Computed values

Ag₅Pd₄ (C2/m, monoclinic) by MS0 (remark: doubtful: it includes the strain energy of another functional's geometry) => formation enthalpy -0.02 eV/atom